Computed values

Q: What does r2SCAN with spin-orbit coupling give for TlVF₆ [R3̄]?
A: The r²SCAN band gap including spin–orbit coupling is 2.11 eV.

Q: What does r2SCAN with spin-orbit coupling give for Li₂PbSiS₄ [I4̄2m]?
A: The r²SCAN band gap including spin–orbit coupling is 1.77 eV.
When Li2PbSiS4 (I-42m) is measured, the band gap is 2.51 eV (tetragonal).

Q: What does r2SCAN with spin-orbit coupling give for OsAsTe [P21/c]?
A: The r²SCAN band gap including spin–orbit coupling is 1.33 eV.

Task: estimate the r2SCAN with spin-orbit coupling result for CsScSe₂ [P6₃/mmc].
Answer: r²SCAN band gap including spin–orbit coupling 1.56 eV

Q: What does r2SCAN with spin-orbit coupling give for Cs4CaCdSe4 [I222]?
A: The r²SCAN band gap including spin–orbit coupling is 2.68 eV.